First-principles data

According to HSE, Co<sub>Al</sub> in Al<sub>8</sub>SbAs<sub>7</sub> (No. 216) (ordered alloy, 16e Wyckoff site, mixed As3Sb1 coordination shell, average bond length 2.49 Å) has a shortest Co–As bond length, q = 0 of 2.42 Å, a distance of the Co atom from the lattice site, charge 0 of 0.08 Å, a shortest Co–As bond length, q = -1 of 2.43 Å and a distance of the Co atom from the lattice site, charge -1 of 0.05 Å.